1. CuIn2Se2S2 (space group C2): HSE06 largest magnitude of the magnetisation integrated over one Cu-centred atomic sphere 0.40 μ_B, largest magnitude of the magnetisation integrated over one Se-centred atomic sphere 0.13 μ_B
2. Ca3Fe2O6 (space group I4/mmm): HSE06 largest magnitude of the magnetisation integrated over one Fe-centred atomic sphere 3.77 μ_B, largest magnitude of the magnetisation integrated over one O-centred atomic sphere 0.19 μ_B